HSE06-D3(BJ)//r2SCAN+rVV10 predicts that the reaction O-Mg(C5H5)* + N2H4 → O-Mg(NHNH2)* + CpH (co-reactant's ligand exchange; following O-H* + MgCp2 → O-Mg(C5H5)* + CpH; the grafted Mg is bonded to one O and one OH of the surface) on low-cristobalite SiO₂(101) carrying 4.9 single (Q³) SiOH groups per 100 Å² (lateral cell size 1.63 nm²) (remark: r2SCAN+rVV10 missed its lab check on barriers; a lower path may exist; other bonds change too) has a reverse energy barrier from the product state before desorption of 0.57 eV and an effective barrier with desorption included (largest climb from any state to a later one along the reaction path) of 1.33 eV.